First-principles data

1. the reaction dmap* → CH3CHCH2N(CH3)CH3* + O* on Al-terminated θ-CuAl2(001), dmap: 1-dimethylamino-2-propoxide: optB88-vdW//rev-vdW-DF2 (remark: the same calculation in rev-vdW-DF2 missed its lab check; a structure isn't fully relaxed) intrinsic activation energy of the surface step, from the adsorbed reactant 0.94 eV
2. Co(CH3NC(CH3)NCH2)* → Co* + CH3NC(CH3)NCH2* on Co/Si-terminated CoSi(100): optB88-vdW//rev-vdW-DF2 (remark: the same calculation in rev-vdW-DF2 missed its lab check) intrinsic activation energy of the surface step, from the adsorbed reactant 0.72 eV
3. decomposition of adsorbed SiHOH to adsorbed SiOH and adsorbed H on the silicon-terminated (10-11) face of hexagonal MoSi2: r²SCAN+rVV10//rev-vdW-DF2 (remark: the same calculation in rev-vdW-DF2 missed its lab check; the saddle has no imaginary mode on a rigid slab) intrinsic activation energy of the surface step, from the adsorbed reactant 0.25 eV
4. the reaction Al(CH3)F* → Al(CH3)* + F* on Rh(211): RPBE//rev-vdW-DF2 intrinsic activation energy of the surface step, from the adsorbed reactant 0.57 eV
5. BH2F(a) → BHF(a) + H(a) on the Mo(111) facet: r²SCAN+rVV10//rev-vdW-DF2 (remark: the same calculation in rev-vdW-DF2 missed its lab check) intrinsic activation energy of the surface step, from the adsorbed reactant 0.21 eV, Ea,app (from the gas-phase reactant) -2.03 eV
6. CH3NH(a) → CH2NH(a) + H(a) on the Ru(0001) facet: RPBE//rev-vdW-DF2 intrinsic activation energy of the surface step, from the adsorbed reactant 0.64 eV
7. surface reaction cyclo[CH2CHCHCHCHCHCHCH](ads) → cyclo[CHCHCHCHCHCHCHCH](ads) + H(ads) on Cu(111): r²SCAN+rVV10//rev-vdW-DF2 (remark: the same calculation in rev-vdW-DF2 missed its lab check) intrinsic activation energy of the surface step, from the adsorbed reactant 0.96 eV
8. transfer of one hydrogen atom from adsorbed CH3CH2CH2 to the Mo/N-terminated β-Mo2N(001) surface to leave adsorbed CH3CHCH2: RPBE//rev-vdW-DF2 intrinsic activation energy of the surface step, from the adsorbed reactant 0.60 eV
9. loss of hydrogen to the surface, cyclo[CH(SiH)CHCHCHCH]* → cyclo[CH(Si)CHCHCHCH]* + H*, on Ni-terminated δ-Ni2Si(100) (axes b < a < c): RPBE//rev-vdW-DF2 intrinsic activation energy of the surface step, from the adsorbed reactant 0.04 eV
10. reaction Ti(CH3CH(CH3)O)3(CH3C(CH3)O)* → Ti(CH3CH(CH3)O)3* + CH3C(CH3)O* on Si-terminated C49-TiSi2(021) (axes a < c < b): r²SCAN+rVV10//rev-vdW-DF2 (remark: the same calculation in rev-vdW-DF2 missed its lab check; the barrier may be too low, as DFT didn't follow the whole path) intrinsic activation energy of the surface step, from the adsorbed reactant 1.47 eV
11. elementary step c-(CH2CHCHCHCHCH)* → C6H6* + H* over W(110): optB88-vdW//rev-vdW-DF2 (remark: the same calculation in rev-vdW-DF2 missed its lab check) intrinsic activation energy of the surface step, from the adsorbed reactant 0.10 eV
12. the reaction SiCH2CHCH2* → CH2CHCH2* + Si* on Si-terminated PtSi(011) (axes b < a < c): RPBE//rev-vdW-DF2 intrinsic activation energy of the surface step, from the adsorbed reactant 0.61 eV
13. reaction Ni(CO)4* → Ni(CO)3* + CO* on Al/Ni-terminated NiAl(110) precovered with 4.3 CO per nm², 0.94 nm² surface supercell: optB88-vdW//rev-vdW-DF2 (remark: the same calculation in rev-vdW-DF2 missed its lab check on clean surfaces' barriers; an adsorbed state may be short-lived; it may split as it lands) intrinsic activation energy of the surface step, from the adsorbed reactant 0.13 eV
14. CH3CH2CH2CH(a) → CH3CH2CH2C(a) + H(a) on the Co(0001) facet: rev-vdW-DF2 (remark: this method missed its lab check) intrinsic activation energy of the surface step, from the adsorbed reactant 0.09 eV
15. fragmentation of surface-bound Al(CH3CH(CH2)CH3)3I into Al(CH3CH(CH2)CH3)2I and CH3CH(CH2)CH3 adsorbates on the aluminum-terminated (110) face of Al3Ti: r²SCAN+rVV10//rev-vdW-DF2 (remark: the same calculation in rev-vdW-DF2 missed its lab check) intrinsic activation energy of the surface step, from the adsorbed reactant 0.97 eV
16. decomposition of surface-bound SiI3OCH3 to surface-bound CH3O and SiI3 on silicon-terminated TaSi2(10-12): optB88-vdW//rev-vdW-DF2 (remark: the same calculation in rev-vdW-DF2 missed its lab check; the path may rise further; only an estimate, as no saddle converged; further bonds break past the saddle) intrinsic activation energy of the surface step, from the adsorbed reactant 0.36 eV, Ea,app (from the gas-phase reactant) -0.42 eV